First-principles data

compound & symmetry & system & functional & result \\
\hline
wurtzite AlN & P63mc & Mg on Al's site next to Mg on Al's site, charge +1, spin 3/2, about C1 symmetry & DD-PBE0 on HSE06 geometries & combined contribution of all aluminum atoms to the net spin magnetisation -0.02 electrons; combined contribution of all magnesium atoms to the net spin magnetisation 0.09 electrons; combined contribution of all nitrogen atoms to the net spin magnetisation 2.94 electrons \\
alpha-Al₂O₃ & R-3c & germanium-nitrogen pair (Ge_Al–N_O), charge +1, spin 1/2, about C1 symmetry & HSE06 & combined contribution of all aluminum atoms to the net spin magnetisation 0.02 electrons; combined contribution of all germanium atoms to the net spin magnetisation 0.00 electrons; combined contribution of all nitrogen atoms to the net spin magnetisation 0.81 electrons; combined contribution of all oxygen atoms to the net spin magnetisation 0.17 electrons \\